Calculated properties

## Cs3RbPd2Te4 in C2, at 2 GPa
DFT-PBEsol results
calculated E_gap: 0.62 eV

## Tl2CdF4 (thallium cadmium fluoride) in I4/mmm
HSEsol results
calculated E_gap: 4.64 eV

## YTa2Ga4 in I4/mmm
DFT-r2SCAN results
calculated E_gap: 0.00 eV

## zirconium(IV) telluride in R-3m, at a pressure of 3 GPa
rVV10 results
calculated E_gap: 0.00 eV